Formula & Space group & System & Functional & Result \\
\hline
Co$_4$P$_4$Se$_3$S & R3 & - & HSE06 & volume 14 Å³ per atom \\
MgCuGaTe$_3$ & Cm & - & PBEsol & lowest optical phonon at the zone centre (negative if imaginary) 42.51 cm⁻¹ \\
CoAsO$_4$ & C2/m & - & r2SCAN+rVV10 & shear modulus (Hill average) 63.32 GPa; Young's modulus (Hill average) 154.6 GPa; energy relative to the P2/m structure -1.44 meV/atom; Poisson's ratio (Hill average) 0.221 \\
BaAl$_2$ZrO$_6$ & P4/mmm & 10 GPa & r2SCAN & calculated band gap 2.2 eV \\